Relaxed structures from a DFT study of a regular Si-Si bond near the interface of SiO2 on Si(001) (model 3)

They can include metastable forms and reference structures, such as a clean host or a free molecule. Learned potentials proposed many of the starting structures, and made any amorphous part.

A reaction's end (H9NO69Si133), relaxed in r2SCAN:
212
Lattice="10.8886 0 0 0 10.8886 0 0.5359 0.1607 30.0152" pbc="T T T"
O 2.82 8.183 0.144
O 8.329 2.696 0.236
Si 4.396 4.1 0.629
Si 1.664 7.093 0.599
Si 3.94 9.306 0.617
Si 1.291 1.274 0.707
Si 9.145 9.088 0.739
Si 7.254 1.555 0.759
Si 9.443 3.764 0.825
Si 7.458 7.368 0.761
Si 2.821 5.403 1.846
Si 5.584 8.201 1.936
Si 2.839 0.026 1.96
Si 5.682 2.764 2.044
Si 8.332 5.51 1.959
Si 0.099 8.2 1.962
Si 8.305 10.837 2.086
Si 0.053 2.609 2.169
Si 4.236 1.379 3.32
Si 1.494 4.078 3.318
Si 4.228 6.755 3.256
Si 1.465 9.56 3.339
Si 6.991 4.155 3.389
Si 9.723 6.782 3.37
Si 6.849 9.558 3.401
Si 9.637 1.257 3.51
Si 2.861 8.146 4.629
Si 2.866 2.731 4.686
Si 0.171 5.426 4.732
Si 5.567 5.462 4.715
Si 8.288 8.16 4.683
Si 5.542 0.035 4.757
Si 8.301 2.73 4.751
Si 0.154 10.84 4.809
Si 1.513 1.369 6.085
Si 6.925 1.385 6.103
Si 4.219 4.088 6.07
Si 9.689 4.068 6.092
Si 1.529 6.808 6.06
Si 6.939 6.816 6.075
Si 4.186 9.511 6.054
Si 9.64 9.488 6.104
Si 5.572 2.741 7.449
Si 8.308 5.436 7.422
Si 2.872 5.451 7.442
Si 0.14 8.139 7.431
Si 5.57 8.18 7.43
Si 2.851 10.878 7.432
Si 8.296 10.892 7.445
Si 0.15 2.711 7.459
Si 4.21 1.366 8.778
Si 9.663 1.354 8.823
Si 1.515 4.076 8.803
Si 6.954 4.088 8.804
Si 4.231 6.814 8.816
Si 9.676 6.778 8.788
Si 1.486 9.517 8.791
Si 6.921 9.544 8.803
Si 8.298 8.147 10.114
Si 2.881 2.72 10.163
Si 8.299 2.727 10.185
Si 5.606 5.449 10.166
Si 11.034 5.42 10.153
Si 2.85 8.178 10.168
Si 5.556 10.926 10.151
Si 11.034 10.872 10.166
Si 1.526 1.35 11.515
Si 6.888 1.393 11.541
Si 4.256 4.082 11.529
Si 9.684 4.083 11.542
Si 1.511 6.766 11.515
Si 6.969 6.807 11.526
Si 9.646 9.488 11.477
Si 4.198 9.582 11.517
Si 10.975 8.087 12.829
Si 5.583 8.212 12.808
Si 8.244 10.84 12.786
Si 11.069 2.707 12.86
Si 2.917 5.439 12.886
Si 8.33 5.449 12.917
Si 2.861 10.921 12.946
Si 5.573 2.773 12.983
Si 9.61 1.311 14.066
Si 1.443 9.436 14.134
Si 1.574 4.048 14.234
Si 4.281 6.88 14.201
Si 6.925 9.511 14.216
Si 6.975 4.161 14.346
Si 9.677 6.786 14.324
Si 4.214 1.407 14.379
Si 10.889 10.75 15.389
Si 8.39 2.678 15.529
Si 2.821 8.163 15.526
Si 11.113 5.391 15.594
Si 8.272 8.182 15.63
Si 5.641 10.898 15.618
Si 5.763 5.759 15.657
Si 3.048 2.961 15.774
O 1.054 0.873 16.136
Si 10.115 3.651 16.786
Si 4.079 9.63 16.818
Si 7.279 1.151 16.917
Si 4.214 4.629 16.873
Si 1.784 6.563 16.918
Si 9.404 9.752 16.891
Si 0.813 2.006 17.269
O 2.335 2.597 17.267
Si 6.925 7.132 17.255
O 3.015 5.611 17.441
H 3.18 10.667 17.387
O 8.354 10.905 17.434
H 9.697 4.035 18.146
O 6.729 1.984 18.21
O 5.003 4.008 18.153
O 1.068 7.177 18.248
O 9.991 8.984 18.211
Si 5.42 8.569 18.392
O 11.175 1.235 18.594
Si 6.294 3.388 18.889
O 7.541 4.435 18.916
O 9.553 6.43 18.94
Si 10.602 7.683 18.969
Si 7.984 6.002 19.128
H 2.811 8.726 19.193
O 5.986 9.864 19.258
H 2.859 10.38 19.305
O 4.865 7.515 19.545
N 2.426 9.537 19.652
Si 10.818 1.326 20.168
O 5.805 3.087 20.385
O 9.215 1.275 20.478
O 10.918 8.148 20.484
H 2.623 9.476 20.64
O 0.577 2.707 20.671
O 7.728 6.289 20.722
Si 5.62 10.432 20.739
O 4.57 0.776 20.776
O 0.531 10.911 20.91
O 3.197 2.962 21.008
Si 4.659 2.336 21.235
Si 4.633 7.66 21.152
O 6.955 0.137 21.398
O 1.593 5.022 21.379
Si 10.812 9.485 21.397
O 3.095 7.275 21.477
Si 8.527 0.324 21.614
Si 1.731 3.399 21.556
O 4.987 9.19 21.578
O 9.218 9.747 21.598
O 5.552 6.661 22.012
Si 7.045 6.071 22.179
Si 2.35 6.104 22.31
O 6.991 4.511 22.636
O 5.158 2.524 22.769
O 0.674 9.194 22.792
O 8.751 0.995 23.06
O 1.457 2.893 23.062
O 3.468 5.248 23.109
O 1.375 6.749 23.413
O 7.776 6.917 23.352
Si 6.18 3.477 23.599
H 1.943 3.273 23.802
Si 0.662 8.088 23.961
O 10.052 7.704 24.348
Si 8.08 1.195 24.508
O 7.162 2.527 24.461
Si 3.91 5.112 24.647
O 5.332 4.359 24.66
Si 8.595 7.178 24.723
O 7.196 10.767 24.902
O 2.736 4.193 25.3
O 4.029 6.562 25.333
O 1.403 8.675 25.253
O 9.297 1.426 25.547
O 8.708 5.771 25.532
O 7.935 8.324 25.669
O 5.426 8.817 25.716
Si 6.879 9.53 25.911
H 2.874 10.621 25.915
O 0.749 2.675 26.161
Si 4.536 7.648 26.424
Si 2.167 9.452 26.445
Si 2.03 3.553 26.606
Si 10.15 2.219 26.658
O 9.354 3.59 27.017
Si 8.965 5.167 27.012
O 3.245 8.388 27.067
O 3.119 2.604 27.326
O 5.291 4.139 27.417
O 6.93 10.167 27.409
O 5.402 6.821 27.528
O 1.632 4.773 27.578
O 1.099 9.952 27.557
O 5.375 1.431 27.732
O 10.181 6.017 27.699
O 10.355 1.176 27.888
O 7.602 5.346 27.853
Si 4.569 2.804 28.008
Si 6.016 5.433 28.102
Si 6.156 0.214 28.48
Si 0.583 5.516 28.553
Si 11.025 10.752 28.579
O 9.916 9.723 29.176
O 1.382 6.716 29.285
H 7.706 7.295 29.343
O 5.102 10.174 29.29
O 7.219 0.911 29.472
O 4.414 3.095 29.596
O 10.923 4.432 29.61
H 2.341 2.365 29.715
O 5.748 5.351 29.706
O 0.952 0.316 29.896

A reaction's end (H9NO69Si133), relaxed in r2SCAN:
212
Lattice="10.8886 0 0 0 10.8886 0 0.5359 0.1607 30.0152" pbc="T T T"
O 2.816 8.184 0.141
O 8.324 2.698 0.232
Si 4.397 4.099 0.627
Si 1.661 7.094 0.596
Si 3.936 9.307 0.614
Si 1.29 1.276 0.706
Si 9.143 9.091 0.737
Si 7.251 1.556 0.759
Si 9.439 3.765 0.821
Si 7.455 7.37 0.757
Si 2.818 5.403 1.841
Si 5.58 8.202 1.932
Si 2.837 0.028 1.958
Si 5.68 2.765 2.045
Si 8.329 5.512 1.955
Si 0.095 8.201 1.959
Si 8.301 10.838 2.085
Si 0.047 2.608 2.166
Si 4.232 1.381 3.319
Si 1.489 4.08 3.313
Si 4.223 6.756 3.252
Si 1.46 9.563 3.336
Si 6.987 4.159 3.388
Si 9.718 6.784 3.367
Si 6.843 9.56 3.398
Si 9.632 1.259 3.509
Si 2.856 8.148 4.625
Si 2.86 2.734 4.683
Si 8.296 2.733 4.749
Si 0.165 5.428 4.728
Si 5.561 5.464 4.712
Si 8.282 8.163 4.68
Si 5.536 0.036 4.755
Si 0.148 10.842 4.806
Si 1.506 1.372 6.082
Si 6.918 1.389 6.101
Si 4.212 4.091 6.067
Si 9.683 4.072 6.09
Si 1.522 6.811 6.056
Si 6.932 6.82 6.072
Si 4.178 9.513 6.051
Si 9.633 9.491 6.101
Si 5.565 2.744 7.446
Si 8.3 5.439 7.418
Si 2.865 5.455 7.438
Si 0.133 8.142 7.427
Si 5.562 8.183 7.427
Si 2.843 10.88 7.428
Si 8.289 10.896 7.442
Si 0.142 2.714 7.456
Si 4.201 1.369 8.774
Si 9.654 1.359 8.82
Si 1.507 4.08 8.799
Si 6.945 4.092 8.801
Si 4.222 6.818 8.813
Si 9.668 6.781 8.784
Si 1.476 9.522 8.788
Si 6.912 9.548 8.799
Si 11.025 5.424 10.149
Si 8.289 8.15 10.108
Si 5.546 10.929 10.146
Si 2.872 2.724 10.158
Si 8.29 2.731 10.182
Si 5.596 5.452 10.164
Si 2.84 8.183 10.165
Si 11.023 10.876 10.164
Si 1.516 1.356 11.51
Si 6.875 1.399 11.535
Si 4.244 4.084 11.525
Si 9.673 4.089 11.54
Si 1.5 6.772 11.51
Si 6.961 6.813 11.521
Si 9.632 9.493 11.474
Si 4.188 9.586 11.514
Si 10.961 8.091 12.825
Si 5.575 8.215 12.804
Si 8.225 10.843 12.782
Si 11.059 2.713 12.856
Si 2.906 5.444 12.88
Si 8.319 5.456 12.915
Si 2.851 10.928 12.941
Si 5.562 2.777 12.979
Si 9.595 1.315 14.054
Si 1.433 9.44 14.124
Si 1.561 4.058 14.23
Si 4.278 6.877 14.195
Si 6.907 9.519 14.217
Si 6.962 4.168 14.343
Si 9.661 6.796 14.325
Si 4.203 1.413 14.376
Si 10.875 10.754 15.375
Si 8.375 2.681 15.518
Si 2.82 8.168 15.506
Si 11.097 5.399 15.594
Si 8.248 8.188 15.631
Si 5.614 10.896 15.627
Si 5.757 5.765 15.663
Si 3.042 2.975 15.764
O 1.036 0.891 16.11
Si 10.094 3.657 16.782
Si 4.043 9.633 16.831
Si 7.26 1.158 16.906
Si 4.202 4.639 16.878
Si 1.779 6.579 16.898
Si 9.383 9.763 16.88
Si 0.803 2.02 17.247
O 2.324 2.607 17.254
Si 6.885 7.164 17.261
H 3.108 10.665 17.349
O 2.998 5.623 17.439
O 8.346 10.923 17.426
H 9.676 4.033 18.145
O 6.719 2.001 18.196
O 4.977 4.012 18.166
O 1.066 7.236 18.22
O 9.973 9.004 18.211
Si 5.351 8.579 18.428
O 11.195 1.228 18.574
Si 6.279 3.396 18.887
O 7.518 4.453 18.91
O 9.539 6.437 18.929
Si 10.578 7.687 18.941
Si 7.956 6.022 19.121
O 5.995 9.854 19.262
H 2.65 10.433 19.306
H 2.332 8.837 19.394
O 4.92 7.464 19.569
N 2.937 9.57 19.748
Si 10.851 1.302 20.15
O 5.816 3.072 20.387
O 10.979 8.165 20.439
O 9.258 1.257 20.486
O 0.62 2.667 20.676
O 7.733 6.3 20.723
H 2.703 9.684 20.727
Si 5.623 10.41 20.745
O 4.577 0.758 20.828
O 0.581 10.842 20.816
O 3.223 2.956 21.024
Si 4.653 7.651 21.164
Si 4.681 2.323 21.254
O 6.971 0.145 21.367
O 1.608 5.012 21.372
Si 10.816 9.468 21.391
O 3.106 7.281 21.489
Si 8.534 0.317 21.608
Si 1.756 3.39 21.562
O 5.08 9.153 21.626
O 9.232 9.739 21.588
O 5.544 6.618 22.026
Si 7.051 6.067 22.18
Si 2.36 6.1 22.306
O 7.028 4.506 22.639
O 5.184 2.528 22.783
O 0.677 9.19 22.784
O 8.756 0.978 23.058
O 1.468 2.893 23.069
O 3.464 5.237 23.115
O 7.78 6.924 23.348
O 1.368 6.742 23.399
Si 6.207 3.483 23.605
H 1.951 3.276 23.809
Si 0.666 8.082 23.958
O 10.055 7.708 24.346
Si 8.091 1.19 24.509
O 7.186 2.531 24.469
Si 3.924 5.111 24.648
O 5.355 4.375 24.657
Si 8.597 7.18 24.72
O 7.202 10.768 24.905
O 1.414 8.672 25.243
O 2.759 4.186 25.308
O 4.032 6.564 25.33
O 9.316 1.416 25.54
O 8.71 5.771 25.526
O 7.939 8.324 25.669
O 5.43 8.817 25.718
Si 6.883 9.53 25.913
H 2.875 10.621 25.914
O 0.757 2.677 26.156
Si 4.539 7.648 26.422
Si 2.169 9.449 26.441
Si 2.038 3.551 26.609
Si 10.159 2.218 26.652
O 9.357 3.587 27.006
Si 8.966 5.163 27.005
O 3.248 8.387 27.065
O 3.118 2.597 27.335
O 5.289 4.136 27.415
O 6.934 10.164 27.411
O 5.404 6.818 27.525
O 1.095 9.945 27.548
O 1.636 4.773 27.578
O 5.379 1.429 27.727
O 10.182 6.013 27.693
O 7.603 5.34 27.847
O 10.363 1.179 27.885
Si 4.572 2.8 28.009
Si 6.017 5.429 28.098
Si 6.157 0.212 28.479
Si 0.583 5.515 28.55
Si 11.029 10.751 28.574
O 9.917 9.728 29.174
O 1.378 6.716 29.282
H 7.702 7.297 29.339
O 5.099 10.173 29.286
O 7.216 0.91 29.473
O 4.42 3.09 29.597
O 10.921 4.431 29.606
H 2.34 2.375 29.721
O 5.75 5.348 29.702
O 0.964 0.314 29.887

A reaction's end (H9NO69Si133), relaxed in r2SCAN:
212
Lattice="10.8886 0 0 0 10.8886 0 0.5359 0.1607 30.0152" pbc="T T T"
O 2.833 8.205 0.134
O 8.339 2.717 0.231
Si 4.424 4.116 0.618
Si 1.679 7.113 0.59
Si 3.955 9.325 0.61
Si 1.308 1.302 0.7
Si 9.166 9.107 0.74
Si 7.271 1.571 0.757
Si 9.448 3.788 0.826
Si 7.474 7.39 0.76
Si 2.842 5.423 1.831
Si 2.858 0.052 1.949
Si 5.599 8.226 1.932
Si 5.701 2.784 2.042
Si 8.345 5.534 1.963
Si 0.119 8.22 1.961
Si 8.325 10.859 2.085
Si 0.066 2.633 2.163
Si 4.243 6.779 3.249
Si 4.251 1.403 3.316
Si 1.511 4.104 3.309
Si 1.485 9.587 3.33
Si 7.005 4.179 3.389
Si 9.739 6.807 3.37
Si 6.864 9.584 3.399
Si 9.652 1.285 3.508
Si 2.879 8.175 4.625
Si 2.881 2.76 4.68
Si 0.189 5.453 4.73
Si 5.582 5.49 4.71
Si 8.307 8.189 4.682
Si 5.558 0.062 4.756
Si 8.318 2.759 4.752
Si 0.176 10.87 4.797
Si 1.528 1.399 6.079
Si 6.941 1.416 6.104
Si 4.233 4.119 6.064
Si 9.705 4.1 6.094
Si 1.545 6.841 6.057
Si 6.954 6.845 6.07
Si 4.202 9.539 6.056
Si 9.664 9.524 6.094
Si 5.586 2.776 7.445
Si 2.89 5.486 7.437
Si 8.321 5.471 7.423
Si 0.158 8.177 7.427
Si 5.591 8.21 7.429
Si 2.863 10.91 7.43
Si 8.326 10.927 7.437
Si 0.167 2.74 7.455
Si 4.222 1.401 8.772
Si 9.68 1.392 8.827
Si 1.529 4.113 8.792
Si 6.964 4.123 8.806
Si 4.248 6.846 8.816
Si 9.687 6.825 8.783
Si 1.499 9.554 8.797
Si 6.958 9.573 8.788
Si 5.599 0.074 10.114
Si 11.047 5.466 10.131
Si 8.317 8.186 10.131
Si 2.891 2.761 10.156
Si 8.313 2.767 10.187
Si 5.618 5.483 10.176
Si 2.872 8.215 10.168
Si 11.041 10.905 10.178
Si 1.537 1.397 11.511
Si 6.902 1.421 11.534
Si 4.261 4.115 11.537
Si 9.693 4.149 11.524
Si 1.517 6.802 11.502
Si 6.982 6.841 11.543
Si 9.653 9.532 11.51
Si 4.264 9.618 11.478
Si 11.06 2.772 12.833
Si 11.016 8.137 12.837
Si 5.598 8.246 12.831
Si 8.238 10.888 12.819
Si 2.959 0.094 12.875
Si 2.915 5.48 12.884
Si 8.34 5.49 12.943
Si 5.591 2.801 12.978
Si 9.594 1.415 14.045
Si 1.577 9.507 14.022
Si 1.564 4.087 14.216
Si 4.28 6.908 14.217
Si 9.695 6.843 14.339
Si 6.913 9.552 14.264
Si 4.235 1.451 14.387
Si 6.964 4.182 14.364
H 9.818 9.684 14.767
Si 10.915 10.743 15.17
Si 2.806 8.2 15.519
Si 8.361 2.689 15.556
Si 11.082 5.397 15.585
Si 5.718 5.744 15.677
Si 8.252 8.197 15.679
Si 5.586 10.899 15.677
Si 3.024 2.998 15.753
O 0.96 1.051 15.928
H 0.408 8.983 16.75
Si 10.067 3.686 16.808
Si 7.247 1.14 16.942
Si 4.135 4.668 16.906
Si 1.703 6.603 16.904
Si 4.028 9.609 16.904
N 10.828 9.883 16.851
Si 0.782 2.056 17.177
O 2.312 2.612 17.243
Si 6.912 7.055 17.272
Si 9.145 9.527 17.301
O 2.932 5.669 17.478
O 8.361 10.932 17.525
H 0.439 10.387 17.584
H 3.126 10.543 17.647
O 0.844 7.323 18.132
O 6.635 1.962 18.214
O 4.918 4.021 18.185
H 9.661 4.041 18.173
Si 5.383 8.469 18.401
O 0.341 1.192 18.505
O 9.441 8.723 18.696
Si 6.203 3.362 18.901
O 7.478 4.365 18.945
O 9.565 6.158 19.115
Si 10.459 7.506 19.131
Si 7.937 5.913 19.17
O 5.995 9.748 19.263
O 4.743 7.46 19.541
Si 10.919 1.144 20.097
O 5.76 3.068 20.408
O 9.328 1.057 20.452
O 11.04 7.966 20.569
O 0.688 10.636 20.641
O 0.64 2.49 20.713
O 7.627 6.287 20.733
Si 5.655 10.322 20.747
O 4.666 0.707 20.796
O 3.206 2.84 21.095
Si 4.527 7.6 21.147
Si 4.684 2.253 21.282
O 1.558 4.883 21.403
Si 10.95 9.351 21.423
O 7.05 10.794 21.39
O 2.995 7.196 21.467
Si 8.606 0.184 21.63
Si 1.732 3.264 21.611
O 4.905 9.127 21.558
O 9.386 9.657 21.717
O 5.454 6.61 22.016
Si 6.958 6.057 22.193
Si 2.296 6.005 22.312
O 6.962 4.493 22.634
O 5.212 2.437 22.804
O 0.845 9.143 22.814
O 8.75 0.972 23.025
O 1.434 2.795 23.124
O 3.445 5.184 23.105
O 1.321 6.637 23.428
O 7.667 6.915 23.37
Si 6.195 3.443 23.614
H 1.887 3.219 23.861
Si 0.659 8.012 23.959
O 9.994 7.72 24.183
Si 8.117 1.187 24.492
O 7.217 2.533 24.47
Si 3.914 5.095 24.639
O 5.325 4.32 24.66
Si 8.575 7.182 24.683
O 7.229 10.766 24.898
O 2.74 4.205 25.322
O 4.062 6.562 25.288
O 1.309 8.52 25.33
O 9.354 1.417 25.507
O 8.748 5.782 25.495
O 7.968 8.327 25.666
O 5.455 8.817 25.703
H 2.793 10.529 25.765
Si 6.907 9.531 25.909
O 0.776 2.681 26.175
Si 4.558 7.644 26.394
Si 2.135 9.392 26.417
Si 10.171 2.219 26.641
Si 2.054 3.554 26.63
O 9.363 3.589 26.98
Si 8.993 5.173 26.977
O 3.263 8.379 27.034
O 3.151 2.599 27.328
O 5.325 4.137 27.406
O 6.957 10.167 27.405
O 5.416 6.815 27.501
O 1.125 9.959 27.549
O 1.67 4.767 27.615
O 5.409 1.434 27.72
O 10.217 6.014 27.659
O 7.63 5.366 27.817
O 10.36 1.174 27.871
Si 4.603 2.805 28.003
Si 6.045 5.436 28.082
Si 6.184 0.219 28.475
Si 0.6 5.531 28.551
Si 11.047 10.761 28.569
O 9.944 9.734 29.175
O 1.388 6.742 29.276
H 7.726 7.313 29.34
O 5.124 10.183 29.28
O 7.242 0.919 29.47
O 4.449 3.102 29.59
O 10.918 4.463 29.609
H 2.36 2.405 29.719
O 5.782 5.358 29.687
O 0.981 0.346 29.874

A reaction's end (H9NO69Si133), relaxed in r2SCAN:
212
Lattice="10.8886 0 0 0 10.8886 0 0.5359 0.1607 30.0152" pbc="T T T"
O 2.796 8.181 0.12
O 8.304 2.694 0.211
Si 4.377 4.096 0.606
Si 1.641 7.09 0.574
Si 3.916 9.303 0.593
Si 1.27 1.272 0.684
Si 7.231 1.553 0.737
Si 7.435 7.367 0.736
Si 9.123 9.088 0.715
Si 9.419 3.762 0.799
Si 2.798 5.4 1.819
Si 2.817 0.025 1.937
Si 8.309 5.508 1.934
Si 0.075 8.198 1.938
Si 5.56 8.198 1.911
Si 5.66 2.762 2.024
Si 10.916 2.604 2.144
Si 8.281 10.835 2.063
Si 4.203 6.753 3.231
Si 4.211 1.377 3.297
Si 1.469 4.076 3.292
Si 9.698 6.781 3.345
Si 1.44 9.56 3.314
Si 6.968 4.155 3.366
Si 6.823 9.556 3.377
Si 9.611 1.256 3.487
Si 2.835 8.145 4.604
Si 5.516 0.033 4.733
Si 2.839 2.73 4.662
Si 8.275 2.73 4.728
Si 0.145 5.425 4.706
Si 5.541 5.461 4.69
Si 8.262 8.159 4.659
Si 0.128 10.839 4.785
Si 4.192 4.088 6.045
Si 1.502 6.808 6.035
Si 4.158 9.51 6.03
Si 1.486 1.369 6.061
Si 6.898 1.385 6.079
Si 9.663 4.068 6.068
Si 6.912 6.816 6.051
Si 9.613 9.488 6.079
Si 5.544 2.741 7.424
Si 11.01 2.71 7.435
Si 8.28 5.435 7.397
Si 2.844 5.451 7.417
Si 11.001 8.138 7.405
Si 5.542 8.179 7.406
Si 2.822 10.877 7.407
Si 8.269 10.892 7.421
Si 4.181 1.365 8.752
Si 9.633 1.355 8.799
Si 1.486 4.077 8.777
Si 6.925 4.089 8.78
Si 4.201 6.815 8.792
Si 9.648 6.778 8.762
Si 1.456 9.518 8.767
Si 6.892 9.544 8.778
Si 2.852 2.72 10.136
Si 5.576 5.449 10.142
Si 11.005 5.42 10.128
Si 8.268 8.147 10.087
Si 2.82 8.179 10.143
Si 5.526 10.925 10.125
Si 11.002 10.873 10.143
Si 8.269 2.728 10.16
Si 1.496 1.353 11.489
Si 6.855 1.395 11.514
Si 4.224 4.081 11.504
Si 9.653 4.085 11.518
Si 1.479 6.768 11.489
Si 6.941 6.809 11.5
Si 9.612 9.489 11.453
Si 4.167 9.582 11.493
Si 11.038 2.709 12.834
Si 10.941 8.087 12.803
Si 5.554 8.212 12.782
Si 8.205 10.839 12.761
Si 2.885 5.44 12.859
Si 8.298 5.452 12.893
Si 2.83 10.924 12.919
Si 5.542 2.773 12.958
Si 9.575 1.311 14.033
Si 1.412 9.436 14.103
Si 1.541 4.054 14.209
Si 4.258 6.873 14.173
Si 6.886 9.515 14.196
Si 6.941 4.164 14.321
Si 9.641 6.792 14.303
Si 4.182 1.409 14.355
Si 10.855 10.751 15.354
Si 8.355 2.677 15.497
Si 2.8 8.163 15.484
Si 11.076 5.395 15.573
Si 5.737 5.761 15.642
Si 8.228 8.184 15.609
Si 5.593 10.892 15.606
Si 3.022 2.972 15.743
O 1.016 0.888 16.088
Si 10.074 3.653 16.761
Si 4.022 9.628 16.811
Si 7.239 1.154 16.885
Si 4.182 4.636 16.857
Si 1.759 6.575 16.877
Si 9.363 9.76 16.858
Si 0.783 2.016 17.225
O 2.304 2.603 17.233
Si 6.865 7.161 17.239
H 3.086 10.658 17.329
O 2.978 5.619 17.418
O 8.325 10.919 17.405
O 4.957 4.008 18.144
H 9.655 4.028 18.124
O 6.699 1.997 18.175
O 1.046 7.233 18.199
O 9.952 9 18.189
Si 5.332 8.575 18.407
O 11.174 1.224 18.552
Si 6.258 3.393 18.866
O 7.498 4.45 18.888
O 9.519 6.433 18.908
Si 10.557 7.683 18.92
Si 7.935 6.018 19.099
O 5.974 9.851 19.241
H 2.638 10.43 19.286
H 2.31 8.836 19.374
O 4.901 7.46 19.549
N 2.917 9.566 19.73
Si 10.831 1.299 20.128
O 5.796 3.069 20.365
O 10.959 8.162 20.417
O 9.238 1.254 20.465
O 0.6 2.664 20.653
O 7.712 6.296 20.701
H 2.68 9.682 20.707
Si 5.603 10.406 20.725
O 4.558 0.755 20.807
O 0.561 10.839 20.795
O 3.203 2.953 21.003
Si 4.633 7.648 21.143
Si 4.662 2.32 21.233
O 6.952 0.14 21.347
O 1.589 5.009 21.35
Si 10.797 9.465 21.369
Si 1.736 3.387 21.54
O 3.086 7.278 21.469
Si 8.514 0.314 21.587
O 5.06 9.15 21.605
O 9.213 9.736 21.567
O 5.524 6.615 22.006
Si 7.03 6.064 22.159
Si 2.34 6.097 22.285
O 7.008 4.503 22.618
O 5.164 2.525 22.762
O 0.659 9.186 22.762
O 8.736 0.975 23.038
O 1.447 2.89 23.047
O 3.443 5.234 23.094
O 7.763 6.921 23.326
O 1.347 6.739 23.378
Si 6.188 3.48 23.584
H 1.93 3.273 23.788
Si 0.647 8.079 23.936
O 10.035 7.707 24.326
O 7.166 2.528 24.448
Si 8.071 1.187 24.488
O 5.335 4.372 24.635
Si 3.904 5.107 24.627
Si 8.578 7.177 24.698
O 7.18 10.765 24.884
O 1.397 8.67 25.22
O 2.739 4.182 25.287
O 4.011 6.561 25.309
O 9.295 1.412 25.519
O 8.691 5.769 25.505
O 7.918 8.321 25.647
O 5.409 8.814 25.696
Si 6.862 9.527 25.891
H 2.856 10.619 25.895
O 0.737 2.674 26.134
Si 4.519 7.644 26.401
Si 2.15 9.446 26.42
Si 10.139 2.215 26.631
Si 2.018 3.548 26.587
O 9.337 3.584 26.985
Si 8.946 5.16 26.983
O 3.227 8.383 27.044
O 3.097 2.594 27.315
O 5.268 4.133 27.393
O 6.913 10.161 27.39
O 5.384 6.815 27.503
O 1.073 9.942 27.526
O 1.615 4.77 27.555
O 5.358 1.426 27.706
O 10.162 6.01 27.672
O 7.582 5.337 27.824
O 10.343 1.176 27.865
Si 4.551 2.796 27.987
Si 5.997 5.426 28.077
Si 6.136 0.209 28.457
Si 0.562 5.512 28.529
Si 11.008 10.748 28.553
O 9.897 9.725 29.153
O 1.358 6.713 29.26
H 7.683 7.293 29.317
O 5.079 10.17 29.265
O 7.196 0.907 29.451
O 4.4 3.087 29.576
O 10.901 4.427 29.585
H 2.32 2.372 29.699
O 5.73 5.345 29.681
O 0.945 0.31 29.865
